{"formula": "V_O complex with 2 N replacing 2 neighboring O, near the a-SiO2/a-InGaZnO4 interface", "case": "1.3 Å into the amorphous InGaZnO4 from interface 1", "xc": "DFT-HSE06", "remark": "one site in one model", "total spin magnetic moment (q = +2) [μB]": 0.00}